Calculated properties

r2SCAN gives a (111)-oriented Pd3TiZn2 surface (P2/m) a workfunction of 4.57 eV.
PBEsol gives a (10-10)-oriented Hf3NSi3TaW surface (P-31m) a workfunction of 4.74 eV.
r2SCAN predicts that the (221) surface of Heusler Ni2MnSn (Fm-3m) has a workfunction of 4.17 eV.
r2SCAN predicts that the (081) surface of V5B6 (Cmmm) has a workfunction of 4.74 eV.
r2SCAN gives a (111)-oriented CrB-type RhTh surface a workfunction of 3.35 eV.
r2SCAN gives a (111)-oriented C4HfLuNbTa surface (P2/m) a workfunction of 3.59 eV.
r2SCAN gives the (111) surface of W4ReB2P (I4/mcm) a workfunction of 4.57 eV.
r2SCAN predicts that the (110) surface of Sc5Zr2Ta3Os10 (C2/m) has a workfunction of 3.78 eV.
r2SCAN gives the (111) surface of CaPd9Hg2 (Fmmm) a workfunction of 3.93 eV.
r2SCAN gives the (10-12) surface of HfTi2SbN2 (P63/mmc) a workfunction of 3.34 eV.
r2SCAN gives the (10-12) surface of WB3 (P63/mmc) a workfunction of 5.84 eV.
r2SCAN predicts that the (113) surface of Sc3Cu4Au (P4/mmm) has a workfunction of 3.10 eV.
r2SCAN predicts that the (001) surface of CaPdAl6 (P4/mmm) has a workfunction of 3.43 eV.
r2SCAN gives a (001)-oriented MgRaSi surface (P4/nmm) a workfunction of 1.57 eV.
r2SCAN gives a (130)-oriented InNZr3 surface (Cmcm) a workfunction of 3.74 eV.
r2SCAN gives a (0001)-oriented Au3Ir3NiPt3 surface (R-3m) a workfunction of 5.29 eV.